Within a collision-limit estimate on CCSD(T)//PBE0-D3(BJ), the gas-phase reaction ScCl3(OH2) → ScCl3 + H2O (remark: not checked against measurements) is found to have a log10 k∞ (s⁻¹), upper bound, 200 °C of 2.5, a log10 k∞ (s⁻¹), upper bound, 300 °C of 4.9 and a log10 k∞ (s⁻¹), upper bound, 400 °C of 6.5. Within a collision-limit estimate on ωB97M-V//PBE0-D3(BJ), the gas-phase reaction Zr(CF3)(OMe)3 → Zr(CF3)(OMe)2 + OMe (remark: not checked against measurements; a species has a lower, rearranged form) is found to have a log10 k∞ (s⁻¹), upper bound, 200 °C of -32.7, a log10 k∞ (s⁻¹), upper bound, 300 °C of -23.6 and a log10 k∞ (s⁻¹), upper bound, 400 °C of -17.1. the gas-phase reaction AsMe2(NEt2) → AsMe2 + NEt2 was studied in a collision-limit estimate on ωB97M-V//PBE0-D3(BJ) (remark: not checked against measurements), where its log10 k∞ (s⁻¹), upper bound, 200 °C equals -5.5, its log10 k∞ (s⁻¹), upper bound, 300 °C equals -1.1 and its log10 k∞ (s⁻¹), upper bound, 400 °C equals 1.9. Within a collision-limit estimate on r2SCAN-D4//PBE0-D3(BJ), the gas-phase reaction Sr(acnac)2 → Sr(acnac) + acnac (acnac: 4-methylamino-3-penten-2-onato) (remark: not checked against measurements) is found to have a log10 k∞ (s⁻¹), upper bound, 200 °C of -26.4, a log10 k∞ (s⁻¹), upper bound, 300 °C of -18.2 and a log10 k∞ (s⁻¹), upper bound, 400 °C of -12.5. Within a collision-limit estimate on r2SCAN-D4//PBE0-D3(BJ), the gas-phase reaction Ti(NMe2)3(NiPr2) → Ti(NMe2)3 + NiPr2 (remark: not checked against measurements) is found to have a log10 k∞ (s⁻¹), upper bound, 200 °C of -14.3, a log10 k∞ (s⁻¹), upper bound, 300 °C of -8.2 and a log10 k∞ (s⁻¹), upper bound, 400 °C of -4.0. Within a collision-limit estimate on ωB97M-V//PBE0-D3(BJ), the gas-phase reaction Si(NHEt)(NMe2)3 → Si(NMe2)3 + NHEt (remark: not checked against measurements) is found to have a log10 k∞ (s⁻¹), upper bound, 200 °C of -28.4, a log10 k∞ (s⁻¹), upper bound, 300 °C of -19.8 and a log10 k∞ (s⁻¹), upper bound, 400 °C of -13.8. Within a collision-limit estimate on ωB97M(2)//PBE0-D3(BJ), the gas-phase reaction SiMe(OH)3 → Si(OH)3 + Me (remark: not checked against measurements) is found to have a log10 k∞ (s⁻¹), upper bound, 200 °C of -27.2, a log10 k∞ (s⁻¹), upper bound, 300 °C of -19.3 and a log10 k∞ (s⁻¹), upper bound, 400 °C of -13.8. the gas-phase reaction PMe2(OH) → PMe2 + OH was studied in a collision-limit estimate on ωB97M-V//PBE0-D3(BJ) (remark: not checked against measurements), where its log10 k∞ (s⁻¹), upper bound, 200 °C equals -26.9, its log10 k∞ (s⁻¹), upper bound, 300 °C equals -19.1 and its log10 k∞ (s⁻¹), upper bound, 400 °C equals -13.6. Within a collision-limit estimate on CCSD(T)//PBE0-D3(BJ), the gas-phase reaction AlEt3 → AlEt2 + Et (remark: not checked against measurements) is found to have a log10 k∞ (s⁻¹), upper bound, 200 °C of -15.5, a log10 k∞ (s⁻¹), upper bound, 300 °C of -9.3 and a log10 k∞ (s⁻¹), upper bound, 400 °C of -5.0. Within a collision-limit estimate on r2SCAN-D4//PBE0-D3(BJ), the gas-phase reaction Al(NiPr2)3 → Al(NiPr2)2 + NiPr2 (remark: not checked against measurements) is found to have a log10 k∞ (s⁻¹), upper bound, 200 °C of -14.0, a log10 k∞ (s⁻¹), upper bound, 300 °C of -7.8 and a log10 k∞ (s⁻¹), upper bound, 400 °C of -3.5. the gas-phase reaction La(NHtBu)3 → La(NHtBu)2 + NHtBu was studied in a collision-limit estimate on ωB97M-V//PBE0-D3(BJ) (remark: not checked against measurements), where its log10 k∞ (s⁻¹), upper bound, 200 °C equals -20.9, its log10 k∞ (s⁻¹), upper bound, 300 °C equals -13.5 and its log10 k∞ (s⁻¹), upper bound, 400 °C equals -8.4. Within a collision-limit estimate on CCSD(T)//PBE0-D3(BJ), the gas-phase reaction [BaMe2]2 → 2 BaMe2 (remark: not checked against measurements) is found to have a log10 k∞ (s⁻¹), upper bound, 200 °C of -2.4, a log10 k∞ (s⁻¹), upper bound, 300 °C of 1.4 and a log10 k∞ (s⁻¹), upper bound, 400 °C of 4.1. Within a collision-limit estimate on PBE0-D3(BJ), the gas-phase reaction Ir(CO)3(NO) → Ir(CO)3 + NO (remark: not checked against measurements) is found to have a log10 k∞ (s⁻¹), upper bound, 200 °C of -1.1, a log10 k∞ (s⁻¹), upper bound, 300 °C of 2.5 and a log10 k∞ (s⁻¹), upper bound, 400 °C of 5.0. Within a collision-limit estimate on ωB97M(2)//PBE0-D3(BJ), the gas-phase reaction ReF2 → ReF + F (remark: not checked against measurements; a ground state's spin is unsure) is found to have a log10 k∞ (s⁻¹), upper bound, 200 °C of -43.3, a log10 k∞ (s⁻¹), upper bound, 300 °C of -32.8 and a log10 k∞ (s⁻¹), upper bound, 400 °C of -25.5. the gas-phase reaction Zr(MeCp)F3 → Zr(MeCp)F2 + F was studied in a collision-limit estimate on CCSD(T)//PBE0-D3(BJ) (remark: not checked against measurements), where its log10 k∞ (s⁻¹), upper bound, 200 °C equals -51.4, its log10 k∞ (s⁻¹), upper bound, 300 °C equals -39.5 and its log10 k∞ (s⁻¹), upper bound, 400 °C equals -31.1. Within a collision-limit estimate on r2SCAN-D4//PBE0-D3(BJ), the gas-phase reaction InMe2(NEt2) → InMe(NEt2) + Me (remark: not checked against measurements) is found to have a log10 k∞ (s⁻¹), upper bound, 200 °C of -7.7, a log10 k∞ (s⁻¹), upper bound, 300 °C of -3.1 and a log10 k∞ (s⁻¹), upper bound, 400 °C of 0.1. the gas-phase reaction GaBr3(NH2Me) → GaBr3 + MeNH2 was studied in a collision-limit estimate on PBE0-D3(BJ) (remark: not checked against measurements), where its log10 k∞ (s⁻¹), upper bound, 200 °C equals 2.9, its log10 k∞ (s⁻¹), upper bound, 300 °C equals 5.5 and its log10 k∞ (s⁻¹), upper bound, 400 °C equals 7.4. Within a collision-limit estimate on ωB97M-V//PBE0-D3(BJ), the gas-phase reaction In(NHtBu)3 → In(NHtBu)2 + NHtBu (remark: not checked against measurements) is found to have a log10 k∞ (s⁻¹), upper bound, 200 °C of -10.4, a log10 k∞ (s⁻¹), upper bound, 300 °C of -5.0 and a log10 k∞ (s⁻¹), upper bound, 400 °C of -1.2. Within a collision-limit estimate on CCSD(T)//PBE0-D3(BJ), the gas-phase reaction TiF4(NH3) → TiF4 + NH3 (remark: not checked against measurements) is found to have a log10 k∞ (s⁻¹), upper bound, 200 °C of 8.1, a log10 k∞ (s⁻¹), upper bound, 300 °C of 9.6 and a log10 k∞ (s⁻¹), upper bound, 400 °C of 10.6. Within a collision-limit estimate on PBE0-D3(BJ), the gas-phase reaction GaH2(NEt2) → GaH2 + NEt2 (remark: not checked against measurements) is found to have a log10 k∞ (s⁻¹), upper bound, 200 °C of -16.2, a log10 k∞ (s⁻¹), upper bound, 300 °C of -10.1 and a log10 k∞ (s⁻¹), upper bound, 400 °C of -5.8. the gas-phase reaction Ta(NEt)F3 → Ta(NEt)F2 + F was studied in a collision-limit estimate on PBE0-D3(BJ) (remark: not checked against measurements), where its log10 k∞ (s⁻¹), upper bound, 200 °C equals -49.8, its log10 k∞ (s⁻¹), upper bound, 300 °C equals -38.1 and its log10 k∞ (s⁻¹), upper bound, 400 °C equals -29.9. Within a collision-limit estimate on PBE0-D3(BJ), the gas-phase reaction Cu(EtCp) → Cu + EtCp (remark: not checked against measurements) is found to have a log10 k∞ (s⁻¹), upper bound, 200 °C of -5.1, a log10 k∞ (s⁻¹), upper bound, 300 °C of -1.3 and a log10 k∞ (s⁻¹), upper bound, 400 °C of 1.3. the gas-phase reaction InMe2(acac) → InMe(acac) + Me (acac: acetylacetonato) was studied in a collision-limit estimate on ωB97M(2)//PBE0-D3(BJ) (remark: not checked against measurements), where its log10 k∞ (s⁻¹), upper bound, 200 °C equals -12.6, its log10 k∞ (s⁻¹), upper bound, 300 °C equals -7.1 and its log10 k∞ (s⁻¹), upper bound, 400 °C equals -3.3. the gas-phase reaction MoCl2(OiPr)3 → MoCl2(OiPr)2 + OiPr was studied in a collision-limit estimate on r2SCAN-D4//PBE0-D3(BJ) (remark: not checked against measurements), where its log10 k∞ (s⁻¹), upper bound, 200 °C equals -10.8, its log10 k∞ (s⁻¹), upper bound, 300 °C equals -5.4 and its log10 k∞ (s⁻¹), upper bound, 400 °C equals -1.6.